DFT results

TASK on r2SCAN geometries gives zinc-blende SiC (3C, F-43m) with 6.25% Ti substitution on the C sublattice (3.0×10²¹ dopants/cm³) (neutral dopant in a 3m configuration, repeated periodically, cell clamped at the dopant-free r2SCAN lattice, SO coupling ignored) (remark: not checked against measurements; the valence band edge is ill-defined) a computed mean energy of the third-lowest impurity band in the gap (above the valence band edge) of 1.85 eV, a computed bottom of the third-lowest impurity band in the gap (above the valence band edge) of 1.19 eV, a computed top of the third-lowest impurity band in the gap (above the valence band edge) of 2.15 eV, a filling of the third-lowest impurity band in the gap of 100 %, a share on Ti of the third-lowest impurity band in the gap of 46 % and a share on Ti's neighbors of the third-lowest impurity band in the gap of 23 %.